First-principles data

r2SCAN gives MgHfO3 in Pm-3m a theoretical band gap of 1.53 eV.

PBEsol gives Ag3PO3 in R3c (at the lattice parameters of Ag3AsO3) a theoretical band gap of 0.99 eV.

PBE+rVV10L gives TiSnS4 in P3m1 (at 2 GPa) a theoretical band gap of 0.16 eV.

HSE06 predicts that a freestanding sheet of SnSSe has a theoretical band gap of 1.71 eV.

GW (G0W0 from PBE) predicts that cubic zinc sulfide (strained +2.4% in shear between [001] and [110]) has a theoretical band gap of 3.30 eV. When unstrained ZnS (cubic, F-43m) is measured, the band gap is 3.68 eV (298 K).

MS2 gives InAl2NP2 in P3m1 (at the lattice parameters of GaAl2NP2) a theoretical band gap of 0.00 eV.

HSE06@PBE predicts that SnSi5C6 in P3m1 has a theoretical band gap of 1.64 eV.

LAK predicts that CoPd2NiGe4 in Pm (uniaxially strained by +0.75% along [001]) has a theoretical band gap of 0.00 eV.